Calculations on AlH2* → AlH* + H* on the Al-terminated Al3Ti(110) surface with harmonic transition-state theory on RPBE//rev-vdW-DF2 yield a 200 °C forward rate constant, log10(k/s⁻¹) of 9.6, a 300 °C forward rate constant, log10(k/s⁻¹) of 10.2, a 400 °C forward rate constant, log10(k/s⁻¹) of 10.7 and a common logarithm of the rate constant of the back reaction in s⁻¹ per site, at 300 °C and unit coverages of 11.0.

With r2SCAN+rVV10, we obtain for SiMe3(NMe2) adsorbed on bare AlN(10-10) (coverage 1.08 per nm², reacted: split into SiC4H12N (on Al and N) and CH3 (on Al), 1 Si-C bond opened) (remark: not checked against measurements; other products may be lower) a reactive adsorption energy relative to the gas-phase molecule (negative = exothermic) of -3.76 eV.

Calculations on Cu substituting for Si at the Σ5 (310)[001] symmetric tilt grain boundary in fluorite CoSi2 (1.12 solute atoms per nm²) with r2SCAN + Landauer transport (remark: this method missed its lab check on pure metals' clean boundaries; a lower structure may exist; may not be converged) yield an impurity-induced excess boundary resistance (resistance × area) of 0.060 fΩ m², a resistance-area product of 2.41 fΩ m², an average electron reflection coefficient of 65.7 % and a Landauer conductance per unit area of 0.2724 ×10¹⁵ S/m².

With RPBE, we obtain for BaAg5 [P6/mmm] a cell parameter a of 6.0159 angstrom and a unit-cell parameter c of 4.7154 angstrom. Measurements on it find a = 5.72 Å (hP6).

Calculations on an O atom (bonded to 1 In, 1 Ga and 1 Zn; to 2 In, 1 Ga and 1 Zn without the defect; 2.94 Å from the defect) at an O vacancy (charge +2; the missing O was bonded to 2 In and 2 Zn; nearest metals In at 2.0 Å, Zn at 2.2 Å, Zn at 2.3 Å, Ga at 3.4 Å and Ga at 3.8 Å) in reduced-density amorphous InGaZnO4 (ρ = 5.24 g cm⁻³) with LAK on r2SCAN geometries (remark: such values missed their lab check; a learned potential made the glass; includes a lasting rearrangement of the glass; the sign means little, as η is near 1) yield a ¹⁷O quadrupole coupling C_Q (eQV_zz/h) of -2.21 MHz.

Calculations on polar o-HfO2 with 6.25% of the cations replaced by Nd and 1.56% of the O sites left vacant as compensation ((001) film at +2% biaxial strain, one quasi-random Hf30Nd2O63 cell) with r2SCAN+rVV10 yield a Q_Bader(Nd), mean of 2.21 e, a Q_Bader(Hf), mean of 2.73 e and a Q_Bader(O), mean of -1.37 e.

With HSE06 ΔSCF, we obtain for a Hf atom (bonded to 4 O at 1.95 to 2.01 Å and 1 F at 2.30 Å; bonded to the added F; 1.4 Å into the amorphous HfO2 from the interface) at an O vacancy with added F (charge +1; 0.8 Å into the amorphous InGaZnO4 from the interface) in a stack of a-HfO2 on a-InGaZnO4 (remark: atoms' shifts narrowly missed their lab check; one small model of the interface; includes a wider rearrangement of the stack; atoms move off their sites; the frozen core made Hf's shifts 21% too large in test molecules) a Hf 4f BE shift (reference: mean peak position inside the amorphous HfO2, defect absent) of 0.47 eV.

With HSE06 on r2SCAN geometries, we obtain for a Zn atom (bonded to 4 O at 1.92 to 2.07 Å) in amorphous In-Zn oxide (In:Zn = 1:3) (defect-free, quenched sample 2) (remark: such values missed their lab check; a learned potential made the glass) a ⁶⁷Zn C_Q of -19.2 MHz.

With hybrid DFT (HSE06), we obtain for lanthanum in an interstitial position in monoclinic ZrO2 (in the lowest form on its migration path) (remark: a rival form or path lies close; not checked against measurements) a lowest principal elastic dipole moment at charge +3 and EF = Ev (positive sign: defect expands the lattice) of 33.7 eV, a middle of the three eigenvalues of the elastic dipole P, charge state q = +3, Fermi level pinned at the VBM, P > 0 for expansion of 44.3 eV and a P1 in the +3 charge state for EF = Ev (elastic dipole principal values ordered P1 ≥ P2 ≥ P3, positive for dilatation of the crystal) of 48.8 eV.

Calculations on atomic I adsorbed on Al/Sc-terminated Al3Sc(111) precovered with 13.8 Al per nm² (1.16 nm² cell) with rev-vdW-DF2 (remark: this method missed its lab check on clean surfaces) yield an adsorbate binding energy (negative = attractive) of -2.70 eV and an adsorption energy difference from the bare surface (positive if weaker) of 0.36 eV.

With HSE06 + one-dimensional multiphonon theory, we obtain for a phosphorus-for-oxygen substitution in monoclinic HfO2 (on the O site with 4 Hf neighbours at a mean 2.20 Å, net spin 1 μB at charge +4 and 0 μB at charge +3) (remark: it has rearranged away from the named sites; one charge is never the lowest (negative U); the host also self-traps holes; the repulsion is overstated; such values missed their lab check badly, and real capture can be far faster) a direct multiphonon hole capture cross-section at 300 K, charge state +3 of 4e-24 cm², a direct multiphonon hole capture cross-section at 450 K, charge state +3 of 8.9e-23 cm², a Cp (300 K, direct multiphonon capture, defect charge q = +3 before capture) of 2.6e-17 cm³/s and a thermal activation energy of σp near 300 K, hole capture by the defect in charge state +3 of 0.21 eV.

Calculations on the {100}-microfaceted close-packed step (A step) on the (111) surface of Ir [No. 225] (unreconstructed, one layer high, from the vicinal (335) surface with terraces 8.6 Å wide) with DFT (PBEsol) (remark: such dipoles came out smaller than the few measured ones) yield a step dipole per period along the edge (positive values lower the work function) of 0.136 D.